Within HSE06, Ga₃AlIn₃P₂As₅ (Cm) is found to have a mean interatomic distance between aluminum and its 4 nearest neighbouring atoms of 2.454 angstrom and a mean interatomic distance between gallium and its 4 nearest neighbouring atoms of 2.468 angstrom.